First-principles data

formula, space group, method, remark, result
Li2MnI5, Cm, r2SCAN+U+rVV10, -, Bader volume averaged over Li sites 4.3 Å3; Bader volume averaged over Mn sites 13.4 Å3; Bader volume averaged over I sites 50.1 Å3
Na2HgSe2, I4/mmm, r2SCAN+rVV10, -, theoretical direct band gap with SOC 1.66 eV
La2NiPt4Sb3, P-4m2, r²SCAN, -, net magnetization 0.1 μ_B/atom
TiFe2Pt9, P4/mmm, r²SCAN, -, Bader volume averaged over Ti sites 8.6 Å3; Bader volume averaged over Fe sites 9.6 Å3; Bader volume averaged over Pt sites 16.6 Å3
Mg2Mn3CrS8, C2/m, r²SCAN, -, magnitude of C_Q(Cr) 5.66 MHz; highest Cr NQR frequency 2.84 MHz
Ir2CuAl8, Immm, r²SCAN, "metallic, and in good metals electrons carry most of the heat", B/G 2.15; longitudinal wave velocity 5.86 km s⁻¹; v_t 3.14 km s⁻¹; Debye velocity 3.51 km s⁻¹; Debye temperature (Θ_D) 424 K; amorphous limit of the lattice thermal conductivity 1.1 W/mK
Zr2ZnAl, P4/mmm, r²SCAN, -, minimum zirconium–aluminum bond distance d_min 2.95 Å; minimum zirconium–zinc bond distance d_min 2.95 Å
C12H10O2S2, P21/c, r2SCAN+rVV10, -, S 3p electron count per atom (filled states) 3.6; centre of gravity of the occupied S 3p states with respect to the top of the valence band -3.11 eV
Ta10W, C2/m, r²SCAN, -, plasma energy 6.26 eV; Fermi velocity v_F (rms) 4.92 ×10⁵ m/s; electrical resistivity times electron MFP 6.78 ×10⁻¹⁶ Ω m²; lowest free-carrier plasma energy 6.16 eV; maximum plasma frequency 6.39 eV; best-axis ρλ 6.71 ×10⁻¹⁶ Ω m²
La3YAl8, P3m1, r²SCAN, -, nearest-neighbour Al–Al distance 2.78 Å; minimum lanthanum–aluminum bond distance d_min 3.29 Å; minimum yttrium–aluminum bond distance d_min 3.29 Å
VMnRuAl, F-43m, r²SCAN, -, mean Bader charge on vanadium atoms 1.00 e; mean Bader charge on manganese atoms -0.44 e; mean Bader charge on ruthenium atoms -2.29 e; mean Bader charge on aluminum atoms 1.73 e
C14H16S4, P-1, r2SCAN+rVV10, -, formation energy from the elements 0.0 eV atom⁻¹
C3H10N2O5, Pna21, r2SCAN + spin-orbit coupling, -, spin-orbit-induced spin splitting in the valence band 0.00 meV; spin splitting of the conduction band 0.00 meV
LuThPd2, Amm2, r²SCAN, -, Th 5f electron count per atom (filled states) 0.5; DOS-weighted average of E − E_F over occupied Th 5f states -2.28 eV; Pd 4d electron count per atom (filled states) 9.1; DOS-weighted average of E − E_F over occupied Pd 4d states -3.81 eV
Mo2(PO4)3, P1, r2SCAN+U, -, N_V (300 K) 1.9e+20 cm⁻³; ΔE to next VB (same spin) 0.05 eV; magnitude of the VBM offset between spin channels 1.47 eV
AuCr4S8, F-43m, r2SCAN + spin-orbit coupling, -, spin contribution to the magnetization 0.46 T